Simulation summary

the PdMgCa4Si2 (211) surface [I4/mcm] was studied in r²SCAN, where its E_surf equals 0.8 J/m^2.
the Bi3V (001) surface [Pnma] was studied in r²SCAN+rVV10 (remark: perhaps lowered by a distortion), where its E_surf equals 0.5 J/m^2.
Within r²SCAN+rVV10, the AlInTe2 (11-20) surface [R3m] is found to have an E_surf of 0.6 J/m^2.
Within r²SCAN, the Co2CrVSi2 (101) surface [P2_1/m] is found to have an E_surf of 2.4 J/m^2.
the Mn4BiCsTe3 (110) surface [Amm2] was studied in r²SCAN, where its E_surf equals 0.4 J/m^2.
Within r²SCAN, the AuCs2I (321) surface [Fm-3m] is found to have an E_surf of 0.2 J/m^2.
Within r²SCAN+D4, the sulphur (221) surface [Pa-3] is found to have an E_surf of 0.1 J/m^2.
Within r²SCAN+rVV10, the Mg9Bi2Te6 (111) surface [I2_13] is found to have an E_surf of 0.4 J/m^2.
Within r²SCAN+rVV10, the InGe2As (116) surface [I-42d] is found to have an E_surf of 0.7 J/m^2.
Within r²SCAN, the CoMn2Ge (112) surface [I-4m2] is found to have an E_surf of 1.4 J/m^2.
Within r²SCAN, the AlSrC2 (11-20) surface [R-3m] is found to have an E_surf of 0.8 J/m^2.
Within r²SCAN+U, the NiCuO2 (001) surface [I4_1/amd] is found to have an E_surf of 0.8 J/m^2.
The (121) surface of TlNiO3 [Pnma] was studied in r²SCAN, where its E_surf equals 1.0 J/m^2.
Within r²SCAN, the Al17BeFe9 (001) surface [I4mm] is found to have an E_surf of 1.5 J/m^2.
Within r²SCAN, the IrCaBa2O6 (111) surface [Fm-3m] is found to have an E_surf of 1.2 J/m^2.
the zinc aluminum selenide (121) surface [I-4] was studied in r²SCAN, where its E_surf equals 0.6 J/m^2.
Within r²SCAN, the (10-11) surface of Co3Se4 [P-31m] is found to have an E_surf of 0.7 J/m^2.
the ZnCo2Fe (311) surface [Fm-3m] was studied in r²SCAN, where its E_surf equals 2.2 J/m^2.
Within r²SCAN, the (10-17) surface of CuAsF6 [R-3] (remark: perhaps lowered by a distortion) is found to have an E_surf of 0.2 J/m^2.
the TiCr8ZnCu2S16 (001) surface [P-4m2] was studied in r²SCAN, where its E_surf equals 0.6 J/m^2.
the InHg2AgTe4 (102) surface [I-4] was studied in r²SCAN+rVV10, where its E_surf equals 0.3 J/m^2.
Within r²SCAN, the V2Ti3N5 (101) surface [P2/c] is found to have an E_surf of 1.5 J/m^2.
The (111) surface of Ba(BF4)F [P21] was studied in r²SCAN, where its E_surf equals 0.3 J/m^2.
the Al5Ni8Mn3 (210) surface [Pm-3m] was studied in r²SCAN, where its E_surf equals 2.2 J/m^2.